DFT results

Formula & System & Theory & Remark & Result \\
\hline
Ir(111)-(2×2) with 0.25 ML of O in fcc sites & C atom (bonded to 3 H and Si; one of 3 alike) of intact adsorbed SiMe3(NMe2), θ = 0.98 nm⁻² & PBEsol ΔSCF on r2SCAN+rVV10 geometries & not checked against measurements; at best metastable, as a reacted form is lower & core-level C 1s binding-energy shift (relative to C bonded to 3 H and Si in gaseous SiMe3(NMe2), after adding the adsorbate-free surface's work function) -0.18 eV \\
an As dangling bond (backed by one Al, one Ga and one In) near the interface of Al2O3 on As-terminated In0.5Ga0.5As(001) & 1.0 Å into the In0.5Ga0.5As from interface 2, the lower As-terminated (001) face of In0.5Ga0.5As against Al2O3, total charge +1, reaction: As-H → bare As + H in a nearby bond & r2SCAN & one path at one site in one model; the bonds that change differ from those named; an end point may not be fully relaxed; more than one step, with one saddle converged; the path dips below its start; the products have a lower arrangement; only H's modes are counted; not checked against measurements & zero-point correction to the forward barrier (with hydrogen) -0.102 eV; zero-point correction to the forward barrier (with deuterium) -0.072 eV; zero-point correction to the reverse barrier (with hydrogen) -0.083 eV; zero-point correction to the reverse barrier (with deuterium) -0.059 eV; zero-point correction to the reaction energy (with hydrogen) -0.019 eV; zero-point correction to the reaction energy (with deuterium) -0.013 eV \\
indium phosphide & Zr-for-In substitution (Zr_In), q = +1, defect density 1×10²⁰ cm⁻³, without phonon-carrier scattering & HSE06 (partly with r2SCAN force constants) + T-matrix and Boltzmann transport & the same calculation in r2SCAN missed its lab check on dopants that give free carriers & mean phonon-defect scattering rate from the mass change alone (0.5 THz) 0.0019 ns⁻¹; mean phonon-defect scattering rate from the mass change alone (1 THz) 0.041 ns⁻¹; mean phonon-defect scattering rate from the mass change alone (1.5 THz) 0.36 ns⁻¹; mean phonon-defect scattering rate from the mass change alone (2 THz) 2.9 ns⁻¹; mean phonon-defect scattering rate from the mass change alone (3 THz) 9.9 ns⁻¹ \\
vacancy-compensated Ca-doped Pca2₁ HfO2, Ca on 3.12% of cation sites and vacancies on 1.56% of O sites & (001) film, biaxial strain ε = -3%, one Hf31CaO63 quasirandom cell, lowest-lying unconstrained +P to −P path found, 32 f.u. & r2SCAN & not checked against measurements; the path passes a structure below both polar states & switching barrier 26.2 meV per formula unit \\